First-principles data

formula; space group; system; functional; remark; result
β-Si₃N₄(0001) (θ_F = 6.0 nm⁻², θ_NH = 6.0 nm⁻²); -; "etch step (*N)2SiF2 + Cl(g) → (*N)SiClF2 + *N• (Cl• breaking the Si-N back bond, from the Si side; once the site has reacted with 1 HF; the site also has a dative bond to *NH2), 1.50 nm² cell"; r2SCAN+rVV10; "not checked against measurements; other bonds change too; without the halogen atom's spin-orbit coupling"; "reaction energy relative to the separated reactants -0.83 eV; ΔE (separated reactants → product, best site) -0.85 eV"
amorphous form of In₂O₃; -; "In atom (bonded to 5 O; 2.82 Å from the defect) at an O vacancy with one H 3.3 Å away (charge -1; as H on metal; the missing O was bonded to 3 In; the metals nearest to the vacant site are In at 1.4 Å, In at 1.9 Å, In at 2.3 Å, In at 3.1 Å and In at 3.8 Å)"; DFT (r2SCAN); "not checked against measurements; a learned potential made the glass; metals trap two of the electrons, and in HSE06 such forms are almost never as stable as charge +1; without the cell's charged background, about 0.2 eV higher per unit of positive charge; with the core hole its sign may differ"; "initial-state contribution to the In 1s binding energy shift from the average over In atoms in the defect-free film -0.36 eV; In 1s binding energy shift in the initial-state approximation, relative to the same atom without the defect -0.10 eV"
4H-silicon carbide; P6₃mc; complex of a B-on-Si substitution and a Ga-on-Si substitution, 4H polytype, charge -1, spin 1/2, on the hexagonal site of Si and the hexagonal site of Si, about C1 symmetry, nucleus: Ga with 4 C at 1.98 to 2.15 Å, part of the defect, 2.15 Å from the atom with the most spin; r2SCAN on HSE06 geometries; "the isotropic part lacks core polarization; in a test radical the isotropic part was over 25% off the all-electron value"; "isotropic hf interaction constant a of ⁶⁹Ga -114 MHz; anisotropic part (A∥ − a_iso)/2 of the ⁶⁹Ga hyperfine interaction 36.3 MHz"
HfZrO₄ (HZO); Pc; complex of a Ga-on-Hf substitution and a W-on-Hf substitution, polar orthorhombic phase, Hf and Zr in alternate (001) planes, charge -2, spin 3/2, about C1 symmetry, nucleus: Ga with 6 O at 1.93 to 2.19 Å, part of the defect, 3.52 Å from the atom with the most spin; hybrid DFT (HSE06); the isotropic part lacks core polarization; "isotropic hf interaction constant a of ⁶⁹Ga 30.4 MHz; anisotropic part (A∥ − a_iso)/2 of the ⁶⁹Ga hyperfine interaction 0.65 MHz"
alpha-aluminum oxide; R3̄c; complex of an Y-on-Al substitution and a vacant O site, net spin 1 μB at charge -1 and 0 μB at charge -2; hybrid DFT (HSE06); "the spin is unsure; such values missed their lab check"; emission FWHM at 0 K for hole capture in charge state -2 0.69 eV
A-lanthana; -; complex of a Hf-on-La substitution and an Y-on-La substitution, charge 0, spin 1/2, about C1 symmetry, nucleus: La with 7 O at 2.37 to 3.11 Å, 3.62 Å from the atom with the most spin; DD-PBE0 on HSE06 geometries; the isotropic part lacks core polarization; "¹³⁹La isotropic hyperfine coupling constant 51.2 MHz; anisotropic HF constant b of ¹³⁹La (defined by A∥ = a + 2b) 7.93 MHz"
GaN in the flat-layer P6_3/mmc-type hexagonal structure (planarity imposed), with Li on 12.5% and Si on 25% of cation sites; -; stress-free, one quasi-random Ga30Si12Li6N48 cell; r2SCAN+rVV10; not checked against measurements; total energy relative to the wurtzite structure 414.0 meV per formula unit
GaN (gallium(III) nitride); -; complex of a Cd-on-Ga substitution and a Mg-on-Ga substitution, charge 0, spin 1, about Cs symmetry, nucleus: Ga with 4 N at 1.90 to 1.95 Å, 3.98 Å from the atom with the most spin, mean of 2 alike; DD-PBE0 on HSE06 geometries; the isotropic part lacks core polarization; "isotropic hf interaction constant a of ⁶⁹Ga -40.7 MHz; anisotropic part (A∥ − a_iso)/2 of the ⁶⁹Ga hyperfine interaction 1.15 MHz"
(0001)-oriented LaF₃ surface; -; ligand transfer F* + HfCl4 → Cl* + HfFCl3, which hands Cl to a top La atom (originally bonded to 9 F), 1.33 nm² cell; ωB97M-V//r2SCAN+rVV10; "r2SCAN+rVV10 missed its lab check on barriers; a higher saddle may lie on the way; a lower path may exist"; "ΔE‡ relative to the adsorbed state 0.58 eV; transition-state energy relative to the separated reactants -1.59 eV; reverse barrier from the adsorbed products 0.72 eV; maximum energy climb along the path through desorption, from any state to a later one 1.90 eV"
product complex of the gas-phase ligand exchange Ti(CH3)2Cp2 + AlCl3 → Ti(CH3)Cp2Cl + Al(CH3)Cl2; -; singlet; r2SCAN-D4//ωB97X-D3(BJ); not checked against measurements; enthalpy relative to the separated reactants at 298 K -138.2 kJ mol⁻¹
the product complex of the gas-phase ligand exchange GeH4 + Al(CH3)2Cl → GeH3Cl + AlH(CH3)2; -; singlet; ωB97M-V//ωB97X-D3(BJ); not checked against measurements; enthalpy relative to the separated reactants at 298 K 68.5 kJ mol⁻¹
hydroxylated monoclinic HfO₂(1̄11) with terminal and bridging OH densities of 2.3 and 2.3 nm⁻² respectively; -; band of the antisymmetric Ga-C stretch of CH2 bonded to C and Ga (one mode per cell) at the reacting site after the step O-H* + GaEt3 → O-GaEt2* + C2H6, 1.3 nm² cell; r2SCAN+rVV10; "not checked against measurements; the product may have lower forms"; surface-normal component of the infrared intensity per cell 2.7 km/mol
exchange reaction Sn(CH₃)₄(g) + BH₃(g) → SnH(CH₃)₃(g) + BH₂CH₃(g); -; -; ωB97M-V//ωB97X-D3(BJ); not checked against measurements; H(TS) − H(separated reactants) at 298 K on the singlet (S = 0) surface 15.9 kJ mol⁻¹
reaction Ir(C2H4)2(acac)* → Ir(C2H4)2* + acac* on Ir(111) precovered with 6.2 CH3 per nm²; -; 1.61 nm² cell, acac: acetylacetonate; rev-vdW-DF2; this method missed its lab check on clean surfaces' barriers; "energy barrier for the surface reaction from the adsorbed initial state 1.41 eV; apparent activation barrier, referenced to the gas-phase reactant 0.69 eV"
zinc-blende boron phosphide; F4̄3m; Ag-on-B substitution; DFT (r2SCAN); this charge state isn't settled; Bader charge on Ag for defect charge state q = +2 0.11 e
the gas-phase dissociative ionization e⁻ + W(CO)5(SMe2) → W(CO)5⁺ + Me2S + 2 e⁻; -; -; ωB97M-V//ωB97X-D3(BJ); "not checked against measurements; far from the other functionals"; thermochemical threshold at 0 K 9.48 eV
Mo₃Al; Pm3̄n; randomly located oxygen interstitial defects (O_i), 12.0 per 100 lattice sites; DFT (PBEsol); -; "shortest O–O distance 2.35 Å; minimum interatomic distance r_min for O-Al pairs 1.74 Å; minimum interatomic distance r_min for O-Mo pairs 1.96 Å; shortest Al–Al distance 3.49 Å; minimum interatomic distance r_min for Al-Mo pairs 2.49 Å; shortest Mo–Mo distance 2.27 Å"
clean Rh(111); -; "surface Rh atom (bonded to H and 9 Rh, and to C of the adsorbate; 0.3 Å above the adsorbate-free surface's top heavy atom) beside the adsorbed product of the step C5H5* → C5H4* + H* (earlier: Cp is adsorbed alone), coverage 1.01 per nm²"; PBEsol ΔSCF on r2SCAN+rVV10 geometries; "its lab check passed, but had no case like this; the product may have lower forms"; "Rh 3d5/2 core-level binding energy (CLBE, Fermi-level reference, aligned to one measured peak) 307.17 eV; binding energy offset of the rhodium 3d5/2 photoemission peak from the substrate's own peak -0.05 eV"
WCl₅ on clean InP(110); -; coverage 0.68 per nm², intact; r2SCAN+rVV10; -; "minimum Cl-In distance between adsorbate Cl and surface In 2.58 Å; minimum W-P distance between adsorbate W and surface P 2.36 Å; maximum change in W–Cl bond length upon adsorption 0.306 Å"
wet-etch scission of the Si-N bond in the silicon-rich nitride cluster Si(SiH₃)₂(NH₂)-NHSiH₃ by HF; -; 3 further explicit waters, etchant at 1 mol/L, an alternative to the lowest path found, associative path; r2SCAN-D4/SMD//B3LYP-D4; "this method missed its lab check; rough, as a constrained structure stands in for a saddle; ωB97M-V's Si-N barriers are far below those from measured etch rates"; largest free energy barrier at 25 °C measured from the reactants or any preceding minimum 68.8 kJ mol⁻¹
the reaction MoHF4* + H* → MoF4* + H2* on Mo(110); -; -; harmonic transition-state theory on optB88-vdW//rev-vdW-DF2; "the same calculation in rev-vdW-DF2 missed its lab check on barriers; only an estimate, as no saddle converged"; "log10 of the forward rate constant in site⁻¹ s⁻¹ at 200 °C and unit coverages 7.6; log10 of the forward rate constant in site⁻¹ s⁻¹ at 300 °C and unit coverages 8.5; log10 of the forward rate constant in site⁻¹ s⁻¹ at 400 °C and unit coverages 9.2; log10 k_b (s⁻¹ per site, unit coverages) at 300 °C 12.0"
(101) surface of α-cristobalite SiO₂ with 4.9 Q³ silanols/nm²; -; "band of the antisymmetric Hf-N stretch of N bonded to two C and Hf (mixed with the rock of CH3 bonded to N; symmetric N-C stretch of CH3 bonded to N; one mode per cell) at the reacting site after the step La-O-H* + Hf(NMe2)4 → La-O-Hf(NMe2)3* + HNMe2 (earlier: LaCp3 binds at O-H and loses Cp as CpH, then H2O replaces the grafted group's Cp with OH, releasing CpH (twice)), 1.6 nm² cell"; rev-vdW-DF2; "such values missed their lab check in r2SCAN+rVV10; other bonds also changed, which the equation doesn't show; the product may have lower forms"; wave number (harmonic) 527 cm^-1
Nb₄N₃; I4/mmm; Ta diffusion by exchange with a vacancy, on Nb's site, paired with a vacancy of Nb; DFT (r2SCAN); "not checked against measurements; activation energies built on it missed their lab check"; "migration energy in the (001) plane 3.60 eV; upper limit on the migration energy for diffusion in all three dimensions 4.56 eV; highest saddle-point energy for solute jumps, relative to the most stable solute–vacancy pair 3.60 eV"
the reaction AlH2(CH3)* → AlH2* + CH3* on Al-terminated D023-ZrAl3(110); -; -; rev-vdW-DF2; "this method missed its lab check; the top lies below the separated reactants or products"; "energy barrier for the surface reaction from the adsorbed initial state 0.52 eV; apparent activation barrier, referenced to the gas-phase reactant -1.69 eV"
amorphous In-Ga-Zn-O (In:Ga:Zn = 5:1:6); -; "O atom (bonded to 1 Ga and 2 Zn; 3.32 Å from the defect) at interstitial H (charge +1; as a hydroxyl; nearest metals Zn at 2.4 Å, Ga at 2.5 Å, In at 2.7 Å, In at 2.7 Å and In at 3.0 Å)"; HSE06 on r2SCAN geometries; "such values missed their lab check; a learned potential made the glass; includes a lasting rearrangement of the glass"; NQCC C_Q for ¹⁷O 4.83 MHz
InGaZnO4; P2/m; Al on Zn's site next to Li on Zn's site, Ga and Zn ordered in rows, charge +1, spin 1/2, about C1 symmetry, nucleus: In with 6 O at 2.15 to 2.26 Å, 3.12 Å from the atom with the most spin; hybrid DFT (HSE06); -; "¹¹⁵In nuclear quadrupole coupling constant 206 MHz; quadrupole asymmetry parameter 0.54; atomic spin population (Voronoi partitioning) -0.003 electrons; local s-channel spin population (PAW-sphere projection) -0.001 electrons; p-orbital spin population in the atom's PAW sphere -0.002 electrons"
V_O near the interfaces of a HfO₂/SiO₂ bilayer on Si(001); -; 0.9 Å into the amorphous HfO2 from interface 3, the second interface of SiO2 with HfO2, at a site bonded to 2 Hf + 1 Si; hybrid DFT (HSE06); "one site in one model; one charge is only metastable; includes a wider rearrangement of the stack; its rebonding leaves an atom further out short of a bond; not converged with the cell's size; a lower structure may be missing; this method missed its lab check; includes rebonding"; configuration-coordinate difference ΔQ between the +2 and +1 charge states 21.7 amu^½ Å
RuSi; Pm-3m; Sb on Ru's site, rich limits set by the pure elements or spontaneous vacancies, ignoring other compounds; DFT (r2SCAN); "not checked against measurements; may not be converged with the cell's size"; "dissolution energy of Sb from bulk Sb (Ru-rich) 6.24 eV; dissolution energy of Sb from bulk Sb (Si-rich) 5.97 eV"
Ta(CH₃O)₅ adsorbed on the N-terminated (101̄1) surface of ε-TaN; -; -; rev-vdW-DF2; "this method missed its lab check; some starts fell apart, so it may be short-lived"; "adsorbate binding energy (negative = attractive) -4.59 eV; ΔE_form (ref. Ta(s), CH₄(g), H₂O(g), H₂(g)) -2.58 eV"
amorphous In-Ga oxide (In:Ga = 2:1); -; "O atom (neighbours In at 2.05 Å (which has 6 O), In at 2.12 Å (6 O), In at 2.17 Å (6 O), In at 2.65 Å (5 O); 2.75 Å from the defect) at an O vacancy (charge 0; the missing O was bonded to 2 In and 1 Ga; nearest metals In at 1.6 Å, Ga at 1.7 Å, In at 2.6 Å, In at 3.3 Å and In at 3.6 Å)"; HSE06 ΔSCF on r2SCAN geometries; "not checked against measurements; a learned potential made the glass"; O 1s binding energy relative to the average for oxygen in the defect-free film -0.24 eV
reaction 1/2 [CoCl2]2(g) + 2 SiH(CH3)3(g) → Co(s) + 2 SiCl(CH3)3(g) + H2(g); -; -; rev-vdW-DF2; this method missed its lab check, putting depositions too far uphill; "reaction energy (electronic) -2.77 eV; Gibbs free energy of reaction at 200 °C and 1 bar partial pressure of each gas -2.82 eV; Gibbs free energy of reaction at 300 °C and 1 bar partial pressure of each gas -2.83 eV; Gibbs free energy of reaction at 400 °C and 1 bar partial pressure of each gas -2.84 eV"
amorphous In-Ga-Zn-O (In:Ga:Zn = 2:1:2); -; "O atom (bonded to 2 In and 1 Zn; 1.71 Å from the defect) at interstitial H (charge -1; as a hydroxyl; nearest metals Zn at 2.5 Å, In at 2.7 Å, In at 2.8 Å, In at 3.0 Å and Zn at 3.1 Å)"; DFT (r2SCAN); "such values missed their lab check; a learned potential made the glass; metals trap two of the electrons, and in HSE06 such forms are almost never as stable as charge +1; includes a lasting rearrangement of the glass"; "NQCC C_Q for ¹⁷O 4.28 MHz; η (EFG) 0.88"